Computed values

Calculations on BiSbO4 (bismuth antimonate) (space group I4_1/a, No. 88) with r2SCAN yield an effective mass of electrons of 0.73 mₑ.
Calculations on Zn2SeS (space group P-4m2) (2 + 2 superlattice) with r2SCAN+D3(BJ) yield an effective mass of electrons of 0.16 mₑ.
Calculations on LiNaB2C2 (space group P-6m2, No. 187) (superlattice, 2/2 stacking) with PBEsol yield an effective mass of electrons of 0.28 mₑ.
Calculations on PdLuLiSi (space group F-43m, No. 216) with PBEsol yield an effective mass of electrons of 0.44 mₑ.